Calculated properties

With PBEsol, we obtain for orthorhombic SnSi3C2Ge2 (Fmm2, no. 42) a lowest optical phonon at the zone centre (negative if imaginary) of 75.59 cm⁻¹.
Calculations on BaCaPb (P4/nmm) with SevenNet-0 (machine-learned potential) (remark: doubtful: it relaxed to a cell whose proportions differ from the given one's by over 8%) yield a lowest optical phonon at the zone centre (negative if imaginary) of 39.37 cm⁻¹.